Formula	Space group	Functional	low-frequency dielectric constant
trigonal InScMnF6	P312, No. 149	r2SCAN+U and HSE06	13.5
AgMgPO4	I-4	r2SCAN	5.8